DFT results

## hexagonal lithium cadmium borate, holes
HSE06 with spin–orbit coupling results
Seebeck coefficient S at T = 900 K and doping concentration 1e+18 cm⁻³: 720 μV/K
Seebeck coefficient S at T = 900 K and doping concentration 1e+19 cm⁻³: 522 μV/K
Seebeck coefficient S at T = 900 K and doping concentration 1e+20 cm⁻³: 325 μV/K
Seebeck coefficient S at T = 900 K and doping concentration 1e+21 cm⁻³: 142 μV/K

## Ag<sub>3</sub>SF [No. 146], electrons
r2SCAN with spin–orbit coupling results
remark: The undoped crystal's own electrons and holes change the coefficient by 10 μV/K or more up to 10¹⁹ per cm³ at 900 K, and the second set's often at heavier doping and lower temperature too. Those values hang on the gap, and on giving electrons and holes the same relaxation time. r2SCAN usually makes a gap too narrow. HSE06 gives these bands a gap of 1.43 eV
Seebeck coefficient S at T = 900 K and doping concentration 1e+18 cm⁻³: -277 μV/K
Seebeck coefficient S at T = 900 K and doping concentration 1e+19 cm⁻³: -287 μV/K
Seebeck coefficient S at T = 900 K and doping concentration 1e+20 cm⁻³: -129 μV/K

## Li<sub>3</sub>Zn<sub>2</sub>SbO<sub>6</sub> [No. 12], electrons
HSE06 with spin–orbit coupling results
Seebeck coefficient S at T = 900 K and doping concentration 1e+18 cm⁻³: -527 μV/K
Seebeck coefficient S at T = 900 K and doping concentration 1e+19 cm⁻³: -330 μV/K
Seebeck coefficient S at T = 900 K and doping concentration 1e+20 cm⁻³: -150 μV/K

## ordered Cd<sub>0.75</sub>Zn<sub>0.25</sub>O [No. 65], electrons
HSE06 with spin–orbit coupling results
Seebeck coefficient S at T = 900 K and doping concentration 1e+18 cm⁻³: -402 μV/K
Seebeck coefficient S at T = 900 K and doping concentration 1e+19 cm⁻³: -228 μV/K
Seebeck coefficient S at T = 900 K and doping concentration 1e+20 cm⁻³: -80 μV/K

## ordered CdSnAs<sub>0.5</sub>P<sub>1.5</sub> [No. 5], holes
HSE06 with spin–orbit coupling results
Seebeck coefficient S at T = 900 K and doping concentration 1e+18 cm⁻³: 649 μV/K
Seebeck coefficient S at T = 900 K and doping concentration 1e+19 cm⁻³: 459 μV/K
Seebeck coefficient S at T = 900 K and doping concentration 1e+20 cm⁻³: 271 μV/K
Seebeck coefficient S at T = 900 K and doping concentration 1e+21 cm⁻³: 118 μV/K

## NaIO<sub>2</sub>F<sub>2</sub> [No. 63], electrons
r2SCAN with spin–orbit coupling results
Seebeck coefficient S at T = 900 K and doping concentration 1e+18 cm⁻³: -795 μV/K
Seebeck coefficient S at T = 900 K and doping concentration 1e+19 cm⁻³: -596 μV/K
Seebeck coefficient S at T = 900 K and doping concentration 1e+20 cm⁻³: -398 μV/K
Seebeck coefficient S at T = 900 K and doping concentration 1e+21 cm⁻³: -200 μV/K

## LaBiO<sub>2</sub>Te [No. 107], holes
r2SCAN with spin–orbit coupling results
remark: The undoped crystal's own electrons and holes change the coefficient by 10 μV/K or more up to 10¹⁸ per cm³ at 600 K and up to 10¹⁹ at 900 K, and the second set's often at heavier doping and lower temperature too. Those values hang on the gap, and on giving electrons and holes the same relaxation time. r2SCAN usually makes a gap too narrow. HSE06 gives these bands a gap of 1.01 eV
Seebeck coefficient S at T = 900 K and doping concentration 1e+18 cm⁻³: 125 μV/K
Seebeck coefficient S at T = 900 K and doping concentration 1e+19 cm⁻³: 538 μV/K
Seebeck coefficient S at T = 900 K and doping concentration 1e+20 cm⁻³: 386 μV/K
Seebeck coefficient S at T = 900 K and doping concentration 1e+21 cm⁻³: 188 μV/K

## Zn2Sn2SbP3 [C2], holes
r2SCAN with spin–orbit coupling results
remark: The undoped crystal's own electrons and holes change the coefficient by 10 μV/K or more up to 10¹⁸ per cm³ at 900 K, and the second set's often at heavier doping and lower temperature too. Those values hang on the gap, and on giving electrons and holes the same relaxation time. r2SCAN usually makes a gap too narrow. HSE06 gives these bands a gap of 1.00 eV
Seebeck coefficient S at T = 900 K and doping concentration 1e+18 cm⁻³: 322 μV/K
Seebeck coefficient S at T = 900 K and doping concentration 1e+19 cm⁻³: 417 μV/K
Seebeck coefficient S at T = 900 K and doping concentration 1e+20 cm⁻³: 243 μV/K
Seebeck coefficient S at T = 900 K and doping concentration 1e+21 cm⁻³: 110 μV/K